Calculated properties

Crystal, Symmetry, Case, Method, Remark, Result
RhPtCa₂Si₂, P2₁/m, under biaxial strain of -0.75% in the (001) plane, r2SCAN-L, -, "near-Fermi-level density of states (DOS, window half-width ≈ 0.4 eV) 0.567 states/eV per atom"
Hf₆NO, P3̄, -, PBEsol, -, "near-Fermi-level density of states (DOS, window half-width ≈ 0.4 eV) 0.548 states/eV per atom; energy relative to the ordered R3̄ structure 4.200 meV atom⁻¹"
DyCuPb, F-43m, -, BEEF-vdW, -, "near-Fermi-level density of states (DOS, window half-width ≈ 0.4 eV) 1.733 states/eV per atom; spin polarisation of the electronic states near the Fermi level -81.33 %; largest on-site spin moment 4.574 μB"
Fe2As2O7, P21/c, on the lattice of Fe2P2O7, LDA, -, "near-Fermi-level density of states (DOS, window half-width ≈ 0.4 eV) 0.595 states/eV per atom; spin polarisation of the electronic states near the Fermi level -97.53 %; largest on-site spin moment 3.466 μB"
Pt2PdNi4, C2/m, no spin, WC, -, "near-Fermi-level density of states (DOS, window half-width ≈ 0.4 eV) 2.053 states/eV per atom"
Mn₃Nb₂Zr, I4/mmm, -, r2SCAN, -, "near-Fermi-level density of states (DOS, window half-width ≈ 0.4 eV) 0.642 states/eV per atom; spin polarisation of the electronic states near the Fermi level -22.75 %; largest on-site spin moment 0.276 μB"
NiCuNb, Pma2, -, TPSS, -, "near-Fermi-level density of states (DOS, window half-width ≈ 0.4 eV) 1.315 states/eV per atom"
Ir₂Ru₄Nb₃Hf₃, P4/mmm, -, rev-vdW-DF2, -, "near-Fermi-level density of states (DOS, window half-width ≈ 0.4 eV) 0.984 states/eV per atom"
In6AsSb5, Pmmm, -, HSE06, -, "near-Fermi-level density of states (DOS, window half-width ≈ 0.4 eV) 0.407 states/eV per atom"
Zn₂Ni₄TiGe, P4/mmm, "P4/mmm chemical order, 100% hetero-pairs", optB88-vdW, -, "near-Fermi-level density of states (DOS, window half-width ≈ 0.4 eV) 0.687 states/eV per atom"
G-phase Al₁₂Mn, -, under biaxial strain of -0.75% in the (001) plane, rMS-RPBEl, -, "near-Fermi-level density of states (DOS, window half-width ≈ 0.4 eV) 0.275 states/eV per atom; energy difference ΔE with respect to the unstrained lattice 1.332 meV atom⁻¹; average in-plane stress (tensile positive) -1.683 GPa"
In₁₂C₂P₃N, P1, -, PBEsol, -, "near-Fermi-level density of states (DOS, window half-width ≈ 0.4 eV) 0.273 states/eV per atom"
Nb3TiSi2Sn2, P-3m1, P-3m1 order with 20% unlike pairs, optB88-vdW, -, "near-Fermi-level density of states (DOS, window half-width ≈ 0.4 eV) 0.547 states/eV per atom"
SnV₂WS₈, P2/m, -, HSE06+D3(BJ), doubtful: the cell isn't fully relaxed, "near-Fermi-level density of states (DOS, window half-width ≈ 0.4 eV) 0.184 states/eV per atom; spin polarisation of the electronic states near the Fermi level -16.26 %; largest on-site spin moment 1.709 μB"
Ti₃GeN₂, P6₃/mmc, -, MS0, -, "near-Fermi-level density of states (DOS, window half-width ≈ 0.4 eV) 0.430 states/eV per atom"
PdCo₃Fe₄B₄, Amm2, -, rSCAN, -, "near-Fermi-level density of states (DOS, window half-width ≈ 0.4 eV) 0.519 states/eV per atom; spin polarisation of the electronic states near the Fermi level -51.67 %; largest on-site spin moment 2.589 μB"
Mo₃NbSSe₇, P3m1, under biaxial strain of +1.6% in the (0001) plane, HSE06, -, "near-Fermi-level density of states (DOS, window half-width ≈ 0.4 eV) 0.180 states/eV per atom"
Ge₅Si₇C₄, Pm, -, optPBE-vdW, -, "near-Fermi-level density of states (DOS, window half-width ≈ 0.4 eV) 0.070 states/eV per atom"
Mo₂VSn₂Se₁₀, P3̄m1, keeping the Sn₂VMo₂S₁₀ lattice, TM, -, "near-Fermi-level density of states (DOS, window half-width ≈ 0.4 eV) 0.461 states/eV per atom; spin polarisation of the electronic states near the Fermi level 25.97 %; largest on-site spin moment 1.319 μB"
Mn2Pd12BiSb, I4/mmm, spins ferromagnetic, revTPSS, -, "near-Fermi-level density of states (DOS, window half-width ≈ 0.4 eV) 0.671 states/eV per atom; spin polarisation of the electronic states near the Fermi level 6.43 %; largest on-site spin moment 3.979 μB"
Mn2Cu9Sb, P4/mmm, on the lattice of Mn2Ni9Sb, PBEsol, -, "near-Fermi-level density of states (DOS, window half-width ≈ 0.4 eV) 0.552 states/eV per atom; spin polarisation of the electronic states near the Fermi level -45.73 %; largest on-site spin moment 3.330 μB"
Ni₃NbSi₂, C2/m, -, r2SCAN, -, "near-Fermi-level density of states (DOS, window half-width ≈ 0.4 eV) 0.610 states/eV per atom"
Ti5PbSi2, I4/mcm, -, PBEsol, -, "near-Fermi-level density of states (DOS, window half-width ≈ 0.4 eV) 1.128 states/eV per atom"
Mg₃Zr₂Hf, I4/mmm, under biaxial strain of -3% in the (110) plane, r2SCAN, -, "near-Fermi-level density of states (DOS, window half-width ≈ 0.4 eV) 0.670 states/eV per atom; energy difference ΔE with respect to the unstrained lattice 6.717 meV atom⁻¹; average in-plane stress (tensile positive) -1.568 GPa"
Mn₂NpSi₂, P4/mmm, -, LDA, -, "near-Fermi-level density of states (DOS, window half-width ≈ 0.4 eV) 1.873 states/eV per atom; spin polarisation of the electronic states near the Fermi level 0.08 %; largest on-site spin moment 3.024 μB"
Ga₇N₃As₄, R3m, at a pressure of 16 GPa, LDA, -, "near-Fermi-level density of states (DOS, window half-width ≈ 0.4 eV) 0.090 states/eV per atom"
Au2Co2TeO6, C2/m, on the lattice of Ag2Co2TeO6, PBEsol, -, "near-Fermi-level density of states (DOS, window half-width ≈ 0.4 eV) 0.589 states/eV per atom; spin polarisation of the electronic states near the Fermi level -56.47 %; largest on-site spin moment 2.499 μB"
CoPt4Fe3, I4/mmm, -, r2SCAN, "not the ground state; doubtful: the cells may be in different spin or electronic states, so their differences needn't come from the stated change", "near-Fermi-level density of states (DOS, window half-width ≈ 0.4 eV) 0.588 states/eV per atom; spin polarisation of the electronic states near the Fermi level -35.10 %"
La2CoIn8, P4/mmm, -, PBEsol, -, "near-Fermi-level density of states (DOS, window half-width ≈ 0.4 eV) 0.468 states/eV per atom"
PtNiW₂, Pmmm, -, r2SCAN, -, "near-Fermi-level density of states (DOS, window half-width ≈ 0.4 eV) 0.732 states/eV per atom"
BiBa₄O₆, R3̄c, under biaxial strain of +1.2% in the (101̄0) plane, r2SCAN, -, "near-Fermi-level density of states (DOS, window half-width ≈ 0.4 eV) 0.235 states/eV per atom; energy difference ΔE with respect to the unstrained lattice 2.377 meV atom⁻¹; average in-plane stress (tensile positive) 1.601 GPa"
VMgF₆, P4/mmm, "P4/mmm chemical order, 33% hetero-pairs", PBEsol, -, "near-Fermi-level density of states (DOS, window half-width ≈ 0.4 eV) 0.444 states/eV per atom; spin polarisation of the electronic states near the Fermi level 73.75 %; largest on-site spin moment 1.084 μB; energy relative to the ordered Fm3̄m structure 167.6 meV atom⁻¹"